Computed values

With r2SCAN, we obtain for amorphous InGaZnO4 containing an O_i defect (peroxo site, q = 0 geometry: d(O–Ga) = 1.88 Å, d(O–Zn) = 2.07 Å, d(O′–Zn) = 2.00 and 2.22 Å) (remark: a learned potential made the glass; not checked against measurements, and a related check on crystals missed; the RPA puts such levels lower in energy; one site in one model; includes a lasting rearrangement of the glass) a (0/2-) charge transition level below the CBM of 0.85 eV.